Simulation summary

non-crystalline InGaZnO₄, O atom (bonded to 2 Ga and 2 Zn; 3.48 Å from the defect) at an O vacancy (charge 0; the missing O was bonded to 2 In, 1 Ga and 1 Zn; nearest metals In at 1.9 Å, Zn at 2.0 Å, Ga at 2.0 Å, In at 2.1 Å and Zn at 3.3 Å) | HSE06 on r2SCAN geometries (remark: such values missed their lab check; a learned potential made the glass; the sign means little, as η is near 1) | quadrupole coupling C_Q of ¹⁷O -3.71 MHz
amorphous indium gallium zinc oxide with an atomic ratio of In:Ga:Zn = 1:3:2, O atom (bonded to 2 Ga and 1 Zn; 3.25 Å from the defect) at interstitial H (charge -1; as a hydroxyl; nearest metals Ga at 2.4 Å, Ga at 2.5 Å, Zn at 2.6 Å, Zn at 2.7 Å and In at 2.8 Å) | r²SCAN (remark: such values missed their lab check; a learned potential made the glass; metals trap two of the electrons, and in HSE06 such forms are almost never as stable as charge +1) | quadrupole coupling C_Q of ¹⁷O 5.45 MHz | field-gradient asymmetry η 0.35